Simulation summary

At the RPBE//r2SCAN+rVV10 level, a neutral Bi atom on Si's site in hydrogen-passivated silicon (001) 2×1 surface at +1.5% strain parallel to the surface (2.44 nm² cell) (remark: r2SCAN+rVV10 missed its lab check) shows a ΔE(9→top), negative when favorable of 0.08 eV, a segregation energy from layer 9 to layer 2, negative if favorable of -0.37 eV, an E(layer 3, between dimer rows) − E(layer 9) of -0.28 eV, a third-layer segregation energy under a dimer row, referenced to the ninth layer, negative if favourable of 0.11 eV, a layer-9-to-layer-4 segregation energy, inter-row position, negative values favour segregation of -0.21 eV and an E_seg(9→4), site below a dimer row, negative = favourable of 0.21 eV.

According to HSE06-D3(BJ)//r2SCAN+rVV10, a neutral Ga atom on Si's site in biaxially strained (+1.5%) clean Si(001)-(2×1) (2.44 nm² cell) (remark: r2SCAN+rVV10 missed its lab check; a bare dimer is flat rather than buckled in some state; its electronic state is in doubt; may include the trapping of the dopant's carrier; on this stretched face a flat dimer may be lower) has a ΔE(9→top), negative when favorable of -1.40 eV, a segregation energy from layer 9 to layer 2, negative if favorable of -0.84 eV, an E(layer 3, between dimer rows) − E(layer 9) of -0.50 eV, a third-layer segregation energy under a dimer row, referenced to the ninth layer, negative if favourable of -0.73 eV, a layer-9-to-layer-4 segregation energy, inter-row position, negative values favour segregation of -0.44 eV and an E_seg(9→4), site below a dimer row, negative = favourable of -0.23 eV.

At the RPBE//r2SCAN+rVV10 level, a neutral P atom on C's site in clean C(001)-2×1 (diamond) (1.01 nm² cell) (remark: r2SCAN+rVV10 missed its lab check; a carrier lies partly on the slab's underside; includes a rearrangement of the surface; its electronic state is in doubt; the reference's carrier lies at the surface, so it depends on that one's depth) shows a ΔE(9→top), negative when favorable of -5.77 eV and a third-layer segregation energy under a dimer row, referenced to the ninth layer, negative if favourable of -1.55 eV.

At the r2SCAN+rVV10 level, a neutral Te atom on Si's site in biaxially strained (−3.0%) clean Si(001)-(2×1) (2.22 nm² cell) (remark: this method missed its lab check; includes a rearrangement of the surface; may include the trapping of the dopant's carrier) shows a ΔE(9→top), negative when favorable of -3.61 eV, a third-layer segregation energy under a dimer row, referenced to the ninth layer, negative if favourable of -1.06 eV and an E_seg(9→4), site below a dimer row, negative = favourable of -1.23 eV.